At the r2SCAN+rVV10 level, the reaction O-H* + Mo(NMe2)4 → O-Mo(NMe2)3* + HNMe2 (Mo(NMe2)4 = tetrakis(dimethylamido)molybdenum) at a full inhibitor layer of (dimethylamino)trimethylsilane (bound by SiMe3(NMe2) + H* → SiC3H9* + C2H7N; 2.8 per nm²), less one molecule per cell, on non-crystalline SiO$_2$ with 4.1 surface OH groups per square nanometer (1.45 nm² cell) (remark: not checked against measurements; its electronic state is in doubt; one patch of a glass that a learned potential made; the slab has a lower form) shows an adsorbed-product state energy with respect to the isolated reactants of -1.00 eV.

According to rev-vdW-DF2, the reaction Nb(N(CH3)2)3* → Nb(N(CH3)2)2* + N(CH3)2* on Si-terminated NbSi2(10-12) (remark: the surface itself rearranges; the barrier may be too low, as DFT didn't follow the whole path) has a transition-state Nb–N bond length for the bond being broken of 3.99 Å, an imaginary frequency of the transition state (magnitude, rigid slab) of 86 cm^-1, a Bader charge on the adsorbate in the transition state (net) of -0.29 e and a ΔE$_{ZPE}$‡ for the forward reaction of -0.07 eV.

At the r2SCAN level, the asymmetric 33.3° tilt grain boundary about [111], (-1 7 -6)/(-2 3 -1) in fcc Rh shows an excess volume per area, ΔV/A of 0.32 Å and a minimum Rh-Rh distance of 2.42 Å.

At the r2SCAN + harmonic transition-state theory level, a Si dangling bond (backed by three C) near the interface of nitrided SiO2 on the polar faces of 4H-SiC (0.7 Å into the 4H-SiC from interface 1, the Si face, (0001), of 4H-SiC against nitrided SiO2, total charge 0, reaction: Si-H + H′2 → Si-H′ + HH′) (remark: one path at one site in one model; only H's modes are counted; no tunnelling; the same calculation in HSE06 missed its lab check) shows a forward H/D kinetic isotope effect at 125 °C of 2.3, a forward H/D kinetic isotope effect at 400 °C of 2.1, a kinetic isotope effect on the reverse rate constant, k$_H$/k$_D$, at 125 °C of 2.2 and a kinetic isotope effect on the reverse rate constant, k$_H$/k$_D$, at 400 °C of 2.1.

According to rev-vdW-DF2, CH$_3$CC(ads) → CH$_2$CC(ads) + H(ads) on Si-terminated PtSi(011) (axes b < a < c) (remark: this method missed its lab check) has an energy barrier for the surface reaction from the adsorbed initial state of 1.23 eV.

At the r2SCAN+rVV10 level, P42/nmc tetragonal ZrO$_2$, In on 6.25% of cation sites, compensating O vacancies on 1.56% of O sites (stress-free, one quasi-random Zr30In2O63 cell) shows an average Bader charge per In atom of 2.01 e, an average Bader charge per Zr atom of 2.69 e and an average Bader charge per O atom of -1.35 e.

At the rev-vdW-DF2 level, CH$_2$C(O)CC(C)O adsorbed on the Mo(321) surface (remark: this method missed its lab check) shows a formation energy (gas-phase references: CH$_4$, H$_2$O, H$_2$) of 3.33 eV.

According to r2SCAN-D4//ωB97X-D3(BJ), the gas-phase dissociative electron attachment e⁻ + Al(SiMe3)Cl2 → AlCl2⁻ + SiMe3 (remark: not checked against measurements) has a thermochemical threshold E$_{th}$(0 K) of 0.75 eV.

According to optB88-vdW//r2SCAN+rVV10, the reaction Ru(EtCp)(NC4H4) → C11H12NRu* + H* (by C-H scission; Ru(EtCp)(NC4H4) = (ethylcyclopentadienyl)(pyrrolyl)ruthenium) on pristine Cu(111) (0.88 nm² cell) (remark: r2SCAN+rVV10 missed its lab check on barriers; a lower, reacted state exists; crowded by its periodic images) has an activation barrier relative to the adsorbed state of 1.94 eV.

At the PBE0-D3(BJ)//ωB97X-D3(BJ) (ωB97X-V for some structures) level, the gas-phase addition pathway from MoOF$_4$ + CH$_3$OH to Mo(CH$_3$O)(OH)F$_4$ (remark: not checked against measurements) shows an enthalpy barrier at 298 K with respect to the free reactants on the singlet potential energy surface of 72.6 kJ mol⁻¹.

At the scalar-relativistic LDA level, a free pair of neutral silver and thallium atoms (lowest electronic state found, relative to the separate atoms) (remark: not checked against measurements; lacks spin-orbit coupling, which matters here) shows an interaction energy at a separation of 2 Å of 1.310 eV, an interaction energy at a separation of 2.2 Å of -1.295 eV and an interaction energy at a separation of 2.4 Å of -2.278 eV.

According to r2SCAN+rVV10, the reaction C5H7O2* + H2O → Hacac + OH* at a full inhibitor layer of acetylacetone (enol) (bound by Hacac → C5H7O2* + ½ H2; 2.5 per nm²) on bare Ru(0001) (1.57 nm² cell) has a lower bound on the imaginary frequency of the transition state of 1021 cm^-1 and a ZPE contribution to the energy of the transition state measured from the separated reactants of -0.02 eV.

According to scalar-relativistic PBE0, a free pair of neutral silicon and bismuth atoms (lowest electronic state found, relative to the separate atoms) (remark: not checked against measurements; lacks spin-orbit coupling, which matters here) has an interaction energy at a separation of 1 Å of 144.7 eV, an interaction energy at a separation of 1.1 Å of 94.27 eV, an interaction energy at a separation of 1.2 Å of 62.44 eV, an interaction energy at a separation of 1.3 Å of 41.53 eV, an interaction energy at a separation of 1.4 Å of 27.34 eV and an interaction energy at a separation of 1.5 Å of 17.51 eV.

At the rev-vdW-DF2 level, the reaction Ni(CH2CHCH)(Cp)* → Ni(Cp)* + CH2CHCH* on Al/Ni-terminated NiAl(110) (remark: this method missed its lab check) shows an energy barrier for the surface reaction from the adsorbed initial state of 0.07 eV.

At the LAK on r2SCAN geometries level, an O atom (bonded to 2 In and 2 Zn at 1.97 to 2.19 Å) in amorphous In-Zn-O with In:Zn = 1:1 (defect-free, quenched sample 1) (remark: such values missed their lab check; a learned potential made the glass) shows an oxygen-17 quadrupolar coupling C_Q of -1.10 MHz.

At the ωB97M-V//r2SCAN+rVV10 level, the reaction O-H* + HfCp(NMe2)3 → O-Hf(C5H5)(NMe2)2* + HNMe2 (HfCp(NMe2)3 = (cyclopentadienyl)tris(dimethylamido)hafnium) at a full inhibitor layer of aniline (bound by aniline + OH* → C6H6N* + H2O; 4.2 per nm²), less one molecule per cell, on non-crystalline HfO$_2$ with 6.7 surface OH groups per square nanometer (1.19 nm² cell) (remark: not checked against measurements; a surface atom is drawn up, over an unknown barrier; an unconfirmed saddle; one patch of a glass that a learned potential made) shows a ΔE‡ relative to the separated reactants of 0.67 eV, an activation barrier relative to the adsorbed state of 1.61 eV and a ΔE‡ shift of the TS level by the inhibitor (inhibited − uninhibited, best site on each) of 2.48 eV.